SiO₂ on strained Si₀.₅Ge₀.₅(001) lattice-matched in plane to Si, O vacancy (charge 0; 0.2 Å into the Si0.5Ge0.5 from the interface; nearest its centre are Si at 1.4 Å, Si at 1.4 Å and O at 2.5 Å) in a stack; PBEsol on HSE06 geometries (remark: atoms' shifts narrowly missed their lab check; one small model of the interface; the alloy is an ordered stand-in); defect-induced initial-state Si 2p binding-energy shift averaged over 2 atoms 1.4 Å from the defect center -0.10 eV; initial-state shift in the 1s binding energy of one oxygen atom caused by the defect centered 2.5 Å away 0.02 eV; initial-state shift in the 1s binding energy of one oxygen atom caused by the defect centered 2.6 Å away 0.00 eV; initial-state shift in the 1s binding energy of one oxygen atom caused by the defect centered 3.1 Å away 0.10 eV; defect-induced initial-state Si 2p binding-energy shift averaged over 2 atoms 3.2 Å from the defect center 0.07 eV; defect-induced initial-state Ge 2p binding-energy shift averaged over 2 atoms 3.2 Å from the defect center 0.05 eV
Co on the Si site at the (101) twin boundary in MnP-type NiSi, GB solute coverage = 0.99 atoms nm⁻²; DFT-LDA (remark: a lower structure may exist); Co dopant magnetic moment 0.83 μB